Simulation summary

Compound	Symmetry	Case	Method	Remark	Theoretical electronic band gap [eV]
FeMn₂PtNi₄ intermetallic	Pmmm, No. 47	-	HISS	not the ground state	0.00
Au₂GeSe₃	Cm, No. 8	-	hybrid DFT (HSE06)	-	0.00
Au₄AgCuAl₂ intermetallic	R3̄m, No. 166	applied [112̄0]–[11̄00] shear of +6.75%	SCAN+rVV10	-	0.00
CS₂	P4₂/mnm, No. 136	under biaxial strain of +2.25% in the (001) plane	DD-RSH-CAM	-	6.05